DFT results

Formula & Space group & System & experiment & Method & Remark & Calculated band gap [eV] \\
\hline
Ti$_2$SrBaO$_6$ & Fm$\bar{3}$m & (001) biaxial strain, ε = -4.5% & Ba0.5Sr0.5TiO3 (alloy, Pm-3m): optical gap 3.05 eV (film, spin-coated at 5500 rpm on Si, annealed at 850 C, Tauc plot from reflectance) & DFT-HSE06 & - & 3.13 \\
VTiO$_4$ & P$\bar{4}$2$_1$m & +2% strain along [110], no Poisson relaxation & - & DFT-PBEsol & - & 0.00 \\
ZnCd3Se4 & P-43m & - & - & DFT-HSE06 & - & 1.62 \\
γ-HMnO$_2$ & P2$_1$/c & +1.5% shear deformation between [100] and [010] & - & DFT-r2SCAN & doubtful: the k-points may have missed a band edge, or a crossing of bands & 1.23 \\
ZnMg$_2$O$_3$ & P$\bar{3}$m1 & -1% uniaxial deformation along [0001] & - & GW (G₀W₀@PBE) & - & 5.13 \\
orthorhombic GeS & Pnma & +3% biaxial strain in the (100) plane, other dimensions held & unstrained GeS (Pnma): band gap 1.8 eV (300 K) & DFT (LDA) & - & 1.07 \\
InSbSeTe$_2$ & R3m & +1.5% uniaxial deformation along [1$\bar{1}$00] & - & PBE+D3(BJ) & - & 0.00 \\
AgRbCl$_2$ & P$\bar{3}$m1 & - & - & DFT-PBEsol & - & 2.40 \\
WMoTe4 & - & sheet, -1.5% uniaxial strain in its plane, at right angles to a shortest lattice vector & - & DFT-PBEsol & - & 1.19 \\
AlGa$_6$P$_2$As$_5$ & R3m & - & - & DFT-r2SCAN & - & 1.25 \\
BaO & P4/nmm & - & BaO (phase not stated): band gap 3.98 eV (2 K, direct, at X) & DFT-HSE06 & - & 4.88 \\
MoMnBa$_2$O$_6$ & Fm$\bar{3}$m & (001) biaxial strain, ε = +4.5% & - & DFT-PBEsol & - & 0.00 \\
GeSiO$_4$ & Cmmm & - & - & DFT-r2SCAN & - & 4.06 \\
spinel Al$_2$HgS$_4$ & - & - & - & DFT-HSE06 & - & 2.43 \\
GeSi$_4$C$_5$ & R3m & ε$_{biax}$ = +3% in the (0001) plane, all other strains zero & - & GFN1-xTB (tight binding) & - & 2.23 \\
CuPt-ordered Ga$_2$AsSb & R3m & (0001) biaxial strain, ε = -2.25% & unstrained GaAs0.5Sb0.5 (alloy, F-43m): band gap 0.81 eV & RPBE & - & 0.00 \\